First-principles data

PBEsol + Boltzmann transport gives Lu$_2$Ni$_2$Al (space group Immm) (remark: the same calculation in r2SCAN missed its lab check) an electron mean free path at 295 K, as ρλ over the phonon-limited resistivity (along a) of 7.73 nm, an electron mean free path at 295 K, as ρλ over the phonon-limited resistivity (along b) of 5.61 nm, an electron mean free path at 295 K, as ρλ over the phonon-limited resistivity (along c) of 5.45 nm, a current-weighted electron mean free path at 295 K (along a) of 8.31 nm, a current-weighted electron mean free path at 295 K (along b) of 6.27 nm and a current-weighted electron mean free path at 295 K (along c) of 6.07 nm.